CuF2 (space group Pbca) by HSEsol (remark: not the ground state) → magnetic moment per atom 0.33 μ_B/atom
CrTi4NbN6 (space group P-3m1, trigonal) by HSE06 → magnetic moment per atom 0.16 μ_B/atom
CdCrSi (space group C2, monoclinic) by PBEsol → magnetic moment per atom 0.14 μ_B/atom
Fe4Co3Ni (space group Cmmm), -1% biaxial strain in the (001) plane by LDA → magnetic moment per atom 2.00 μ_B/atom